crystal  symmetry  system  theory  remark  result
TiNb7Al4C4  P3m1  -  HSE  -  density of states within about 0.4 eV of the Fermi energy 0.305 states/eV per atom; G_VRH 123.5 GPa; VRH Young's modulus 300.9 GPa; elastic stiffness coefficient c11 325.0 GPa; elastic stiffness coefficient c12 88.07 GPa; elastic stiffness coefficient c13 115.9 GPa
Co2Ni7  P-31m  -  GGA-PBEsol  -  computed band gap Eg 0.0 eV
intermetallic Sc₆InAl₅  Immm, orthorhombic  Vac_Sc⁰ center (next to 6 Al, 2 In and 6 Sc), 24-atom supercell  GGA-PBEsol  -  density of states within about 0.4 eV of the Fermi energy 0.620 states/eV per atom
intermetallic La₃Ni₇Cu₂  C2/m, monoclinic  (100)-oriented surface, 8.2-Å-thick slab  HSE  -  density of states within about 0.2 eV of the Fermi energy 0.428 states/eV per atom
Rb2PbO3  Pnma  Ga substituting for Pb, 1 in 4  GGA-PBEsol  -  computed max. energy gap near EF 1.505 eV; computed E_LUMO − E_HOMO 0.000 eV
GeBiGaTe4  C2/m  sheet, 2 layers  rVV10  -  E_vac − E_CBM 4.8 eV
intermetallic FePt₂Ni₈  -  (100) film, roughly 12 angstroms thick, using the ordered phase's crystallographic axes  GGA-PBEsol  -  density of states within about 0.2 eV of the Fermi energy 1.161 states/eV per atom; spin polarization around the Fermi energy -63.26 %; highest spin moment of any atom 2.825 μ_B
intermetallic Sc₁₂In₃Sn  P4/mmm, tetragonal  Si_In center (site 1 of 2), substituted fraction x = 1/6  r²SCAN  -  lattice parameter a 4.498 Å; c lattice constant 17.93 Å; average bond length at the dopant site (12 nearest neighbors) 3.093 Å; relative change in volume per atom -1.873 %
intermetallic Au₁₂In₃Bi  Amm2, orthorhombic  Vac_Au⁰ center (site 4 of 7), 32 atoms per supercell, pure elements as reference  SCAN+rVV10  doubtful: it includes the strain energy of another functional's geometry  defect formation enthalpy ΔHf 0.3 eV
ordered Sn₀.₃₇₅Ge₀.₆₂₅  P-43m, cubic  -  PBEsol+SOC  -  density of states within about 0.4 eV of the Fermi energy 0.078 states/eV per atom
Sc₅Sb₃S  P6₃/mcm, hexagonal  In_Sc center (8-fold site), 5% In-doped  r²SCAN  -  lattice parameter a 8.500 Å; c lattice constant 6.189 Å; average bond length at the dopant site (8 nearest neighbors) 3.112 Å; relative change in volume per atom 1.041 %
intermetallic Ca₂Ni₂Zn  Immm, orthorhombic  (100)-oriented surface, 4.1-Å-thick slab  r²SCAN  -  electron work function 3.1 eV
Sr-hardystonite (strontium zinc silicate)  -  B_Si center, substituted fraction x = 1/8  HSE  -  lattice parameter a 7.984 Å; c lattice constant 5.165 Å; average bond length at the dopant site (4 nearest neighbors) 1.470 Å; relative change in volume per atom -1.151 %
Mg₂Cd₃SeTe₄  R3m, rhombohedral  (11-20)-oriented surface, 9.0-Å-thick slab  DFT-LDA  -  computed band gap Eg 1.7 eV
MoN (molybdenum mononitride)  P31c, trigonal  Mg_Mo center (site 1 of 2), substituted fraction x = 1/24  HSE  doubtful: a reported test of magnetic order or of stability may not show what is said of it  substitutional energy -0.3 eV
anti-CdCl2-type diyttrium carbide  -  (10-11)-oriented surface, 12.2-Å-thick slab  GGA-PBEsol  -  specific surface energy 1.3 J m-2